[r2SCAN on HSE06 geometries] corundum (Al₂O₃), carbon–gallium complex (CO–GaAl), charge +3, spin 1/2, about C1 symmetry, nucleus: C with 2 O at 1.40 to 1.42 Å, 1 Ga at 2.12 Å and 1 Al at 2.16 Å, part of the defect and with the most spin: Voronoi atomic spin population ρ = 0.584 electrons
[PBEsol ΔSCF on r2SCAN+rVV10 geometries] trimethylsilylated α-cristobalite SiO₂(101) (2.4 OSiMe3/nm², 2.4 OH/nm²), C atom (in a molecule with no bond to the surface; bonded to 2 H, O and C; one of 3 alike) of intact adsorbed (3-aminopropyl)triethoxysilane, adsorbed at a surface density of 0.61 × 10¹⁴ per cm² (remark: not checked against measurements; one of several forms of this termination): core-level C 1s binding-energy shift (relative to C bonded to 2 H, O and C in gaseous APTES) = -0.36 eV